compound; symmetry; case; functional; density of electronic states g(E) within roughly 0.2 eV on either side of the Fermi level [states/eV per atom]
TiNb₂Ru₃; P4/mmm; (101) surface, 11.6 Å film; HSE06; 0.427